Mo2C in Fd-3m, on the lattice of Ti2C | PBEsol | density of states within about 0.4 eV of the Fermi level 0.604 states/eV per atom
CoRh in Fd-3m | PBE | density of states within about 0.4 eV of the Fermi level 1.233 states/eV per atom | spin polarisation near the Fermi level -31.58 % | largest spin moment on one atom 1.859 μB
CuPt2Co6Fe5 in P4mm | optB88-vdW | density of states within about 0.4 eV of the Fermi level 0.865 states/eV per atom | spin polarisation near the Fermi level -49.93 % | largest spin moment on one atom 2.658 μB
filled skutterudite Os4LaSb12, at 2 GPa | r2SCAN (remark: doubtful) | density of states within about 0.4 eV of the Fermi level 0.311 states/eV per atom